Compound & Space group & Case & Theory & Remark & Result \\
\hline
ordered BeZnTe$_{0.5}$S$_{1.5}$ & #8 & - & HSE06 & doubtful: it includes the strain energy of another functional's geometry & mixing energy relative to BeZnTe$_{2}$ and BeZnS$_{2}$ in the R3m structure 109.2 meV per atom \\
CoNi$_{2}$Rb$_{2}$S$_{4}$ & #69 & neutral Co-site vacancy (VCo), 36-atom host supercell, chemical potentials taken from the elemental phases & GGA-PBEsol & - & defect formation energy 1.61 eV \\
OSc$_{3}$ & #167 & (10$\bar{1}$0) face, 6.4 Å thick film & r²SCAN & - & N(E) within ~0.2 eV of E$_{F}$ 0.997 states/eV per atom \\
InSSb & #8 & - & rev-vdW-DF2 & - & ΔH$_{f}$ -0.35 eV/atom \\
Cd$_{6}$CuInO$_{8}$ & #111 & Zn dopant on a Cd site (ZnCd) (site 3 of 3), substituted fraction x = 1/12 & N12 & doubtful: it includes the strain energy of another functional's geometry & energy of substitution -0.95 eV \\
MnFe2Al3 & P4/mmm & (101) surface, 10.8 Å film & rev-vdW-DF2 & - & E$_{vac}$ − E$_{F}$ 4.26 eV \\
BGaSb$_{2}$ & #160 & neutral Sb-site vacancy (VSb) (next to 1 B and 3 Ga), supercell size: 28 atoms & GGA-PBEsol & - & average outward movement of the atoms coordinating the defect site -0.431 Å; maximum atomic displacement in the host lattice 0.706 Å \\
InIr$_{2}$Ti & #123 & - & MACE-MPA-0 (machine-learned potential) & - & Hill shear modulus 54.61 GPa; Hill-averaged Young's modulus 149.3 GPa; C$_{11}$ 277.6 GPa; C$_{12}$ 127.4 GPa; C$_{13}$ 156.1 GPa; C$_{33}$ 244.2 GPa \\